{"compound": "B33 TiNi", "space_group": "Cmcm", "method": "PBEsol, quasi-harmonic to first order", "orientationally averaged linear TEC α at T = 300 K (GGA-PBEsol) [×10⁻⁶ K⁻¹]": 10.1, "mean linear CTE (300–1000 K, PBEsol) [×10⁻⁶ K⁻¹]": 10.8, "PBEsol Grüneisen parameter γ at 300 K": 1.63, "expt.": "TiNi (austenite (B2, CsCl type), Pm-3m): linear thermal expansion coefficient = 11 10⁻⁶/K (shape-memory alloy)"}
{"compound": "RhBe₃", "space_group": "P3̄m1", "method": "isotropic Eliashberg theory in r2SCAN", "T_c (isotropic Migdal–Eliashberg) [K]": 2.2}